First-principles data

## reaction Rh(hfac)(CO)2* → Rh(CO)2* + hfac* on Rh(211) precovered with 5.6 CO per nm², 1.78 nm² cell, hfac: hexafluoroacetylacetonate
r²SCAN+rVV10//rev-vdW-DF2 results
remark: the same calculation in rev-vdW-DF2 missed its lab check on clean surfaces' barriers; the barrier may be too high, as the path starts above the reactants' lowest state; DFT didn't follow the whole path; the slab's lower magnetic state isn't used
forward barrier E_a,fwd, referenced to the adsorbed reactant: 1.32 eV
transition-state energy referenced to the vapor-phase reactant: -2.00 eV

## MoI4(ads) → MoI3(ads) + I(ads) on Mo(110) at a NH precoverage of 10.7 nm⁻², slab area 1.12 × 10⁻¹⁴ cm² per cell
rev-vdW-DF2 results
remark: this method missed its lab check on clean surfaces' barriers; the layer rearranges into a higher form than its reference, and a lower one may exist; the barrier may be far too high, as the path may not begin at the reactant's lowest pose
forward barrier E_a,fwd, referenced to the adsorbed reactant: 0.48 eV

## the reaction N2H4* → NH2NH* + H* on Ru(0001) precovered with 1.3 chd per nm², 1.59 nm² cell, chd: 1,3-cyclohexadiene
r²SCAN+rVV10//rev-vdW-DF2 results
remark: the same calculation in rev-vdW-DF2 missed its lab check on clean surfaces' barriers; the search may have missed a lower arrangement of the layer
forward barrier E_a,fwd, referenced to the adsorbed reactant: 0.83 eV
reverse barrier height, E_b,rev, from products at infinite separation on the surface: 1.74 eV

## the reaction CHN(CH)CHCHN* → CHN(C)CHCHN* + H* on Co/Si-terminated CoSi2(110)
rev-vdW-DF2 results
remark: this method missed its lab check
forward barrier E_a,fwd, referenced to the adsorbed reactant: 0.91 eV

## SiCl2I* → SiCl2* + I* on the Ni/Si-terminated NiSi(010) surface (lattice parameters b < a < c)
optB88-vdW//rev-vdW-DF2 results
remark: the same calculation in rev-vdW-DF2 missed its lab check
forward barrier E_a,fwd, referenced to the adsorbed reactant: 0.11 eV

## reaction Ir(EtCp)(cod)* → Ir(cyclo[C(CHCH3)CHCHCHCH])(cod)* + H* on Ir(211) precovered with 7.7 O per nm², 1.82 nm² cell, cod: 1,5-cyclooctadiene
rev-vdW-DF2 results
remark: this method missed its lab check on clean surfaces' barriers
forward barrier E_a,fwd, referenced to the adsorbed reactant: 1.27 eV

## the reaction NiCp(NO)* → Ni(Cp)* + NO* on Al/Ni-terminated NiAl(110) precovered with 2.1 CH3CH(CH2)CH3 per nm², 0.94 nm² cell
RPBE//rev-vdW-DF2 results
forward barrier E_a,fwd, referenced to the adsorbed reactant: 0.72 eV
transition-state energy referenced to the vapor-phase reactant: 0.47 eV
transition-state energy relative to that on the clean surface, both referenced to the gas phase: 0.38 eV

## Nb(CH3)3Cl2* dissociation into Nb(CH3)3Cl* and Cl* on Si-terminated NbSi2(10-12) with 9.8 preadsorbed H atoms per nm², slab area 1.53 × 10⁻¹⁴ cm² per cell
optB88-vdW//rev-vdW-DF2 results
remark: the same calculation in rev-vdW-DF2 missed its lab check on clean surfaces' barriers; the layer rearranges into a higher form than its reference, and a lower one may exist; the saddle has no imaginary mode on a rigid slab; the surface itself rearranges
forward barrier E_a,fwd, referenced to the adsorbed reactant: 0.49 eV

## CHCHCHCHCCHCH* → CHCHCCHCCHCH* + H* on Al/Cu-terminated η2-CuAl(001) (axes b < c < a)
r²SCAN+rVV10//rev-vdW-DF2 results
remark: the same calculation in rev-vdW-DF2 missed its lab check
forward barrier E_a,fwd, referenced to the adsorbed reactant: 1.16 eV

## the reaction cyclo[C(CH2CH3)CH2CH2CHCH]* → EtCpH* + H* on Al/Ru-terminated RuAl(110), EtCpH: 1-ethylcyclopentadiene
optB88-vdW//rev-vdW-DF2 results
remark: the same calculation in rev-vdW-DF2 missed its lab check
forward barrier E_a,fwd, referenced to the adsorbed reactant: 0.27 eV

## reaction Al(N(CH3)2)3F* → Al(N(CH3)2)3* + F* on Al-terminated D023-ZrAl3(110)
r²SCAN+rVV10//rev-vdW-DF2 results
remark: the same calculation in rev-vdW-DF2 missed its lab check
forward barrier E_a,fwd, referenced to the adsorbed reactant: 0.58 eV